Calculated properties

Crystal, Space group, Functional, Remark, Formation energy per atom [eV/atom]
SrAgSi, P63/mmc, optPBE-vdW, -, -0.34
TiAg2Ga, P63/mmc, DFT (r2SCAN), -, 0.07
ZnAgCaSi₂, "I-4m2, No. 119", SCAN, doubtful: it includes the strain energy of another functional's geometry, -0.32
InAgSr, "Imm2, No. 44", SCAN, doubtful: it includes the strain energy of another functional's geometry, -0.51
AuPtTi₆, "Pm-3, No. 200", DFT-PBEsol, -, -0.55
SrCa2Te2Se, C2/m, DFT (r2SCAN), -, -2.06
HfPt3S8, P-3m1, r²SCAN+D3(BJ), -, -0.86
PtH2Br2, Cmmm, RPA@r²SCAN, doubtful: it includes the strain energy of another functional's geometry, 0.13
MoTaN, "P4/nmm, No. 129", optB88-vdW, -, -0.89
Ta₂Te₃Se, "P-3m1, No. 164", optB86b-vdW, doubtful: it includes the strain energy of another functional's geometry, -0.42
Sn₄AuIr, "P4/mmm, No. 123", r²SCAN+SOC, -, -0.17
PtSrAs, "P6₃/mmc, No. 194", PET-OMat-S (machine-learned potential), -, -1.00
Cs₆OS₂, "P-3m1, No. 164", DFT-PBEsol, -, -1.03
HfZnN₂, "I4₁/amd, No. 141", DFT (r2SCAN), -, -1.19
Ti₄O₅, "I4/m, No. 87", hybrid DFT (HSE06), -, -2.78
Al₃NiCuIrZr₃, "P-6, No. 174", DFT (r2SCAN), -, -0.75
InAl₄NAs₄, "Imm2, No. 44", DFT (r2SCAN), -, -0.59
Ti₂HfO, "Cmmm, No. 65", DFT (r2SCAN), -, -1.59
Sn₂NiInPd, "P3m1, No. 156", SevenNet-0 (machine-learned potential), -, -0.28
InZn₂NO₂, "Cmc2₁, No. 36", r²SCAN+rVV10, doubtful: it includes the strain energy of another functional's geometry, -1.16
C₃ClN, "P2₁/m, No. 11", vdW-DF3-opt1, -, 0.65
GaPd₃Ba₂, "Pmm2, No. 25", DFT (r2SCAN), -, -0.62
Cr3Si-type SnMo₃, -, r²SCAN+SOC, -, 0.05
HgK₂BrCl₃, "Cm, No. 8", DFT-PBEsol, -, -1.40
KCsS, "R-3m, No. 166", RPA@r²SCAN, doubtful: it includes the strain energy of another functional's geometry, -1.29
Ta₃C₂, "R-3c, No. 167", BLYP, -, -0.60
Au₂MgGeS₂Se₂, "C2, No. 5", DFT (r2SCAN), -, -0.56
SrHOBr, "P6₃mc, No. 186", DFT-PBEsol, -, -2.11
InHg₂AgSe₃S, "Cm, No. 8", hybrid DFT (HSE06), -, -0.42
Sr2SiF8, C2/m, r²SCAN+D3(BJ), -, -3.92
SnInSb, "F-43m, No. 216", PET-OMat-S (machine-learned potential), -, 0.20
Cs3RbK2Au3Cl3, Cm, DFT (r2SCAN), -, -1.24